Task: estimate the r2SCAN+D4 result for a sheet of InGa3Se4 (space group P21/m) (1 layer) (remark: doubtful).
Answer: E_vac − E_CBM 3.8 eV

Task: estimate the PET-OMAD-S (machine-learned potential) result for Hf3Si3N8 (space group R3).
Answer: formation energy per atom -1.3 eV atom⁻¹

Q: What does WC give for the (100) surface of HfNi2Si2 (space group I4/mmm) (5.6 Å film) (remark: doubtful: it includes the strain energy of another functional's geometry)?
A: The surface energy σ is 2.6 J/m^2.

Q: What does LDA give for a nanosheet of Sb₂Se₂Te (space group R3m) (3 layers) (remark: doubtful)?
A: The E_vac − E_CBM is 4.6 eV.

Q: What does RPBE give for the (112̄0) face of InGaNAs (space group R3m) (7.1 Å film) (remark: doubtful: it includes the strain energy of another functional's geometry)?
A: The surface energy σ is -0.3 J/m^2.

Task: estimate the PET-MAD-S 1.6 (machine-learned potential) result for a neutral vacancy on the lanthanum sublattice (VLa) in L12 La₃In (32-atom cell, In-rich).
Answer: formation enthalpy 0.3 eV

Task: estimate the PET-OMat-S+D3(BJ) (machine-learned potential) result for a nanosheet of SnPtS₄ (space group P2/m) (1 layer).
Answer: cleaving energy 0.4 J/m^2

Q: What does revPBE+D3(BJ) give for the (100) face of Ga₂BAs₃ (space group Imm2) (3.8 Å film) (remark: doubtful: it includes the strain energy of another functional's geometry)?
A: The surface energy σ is 0.8 J/m^2.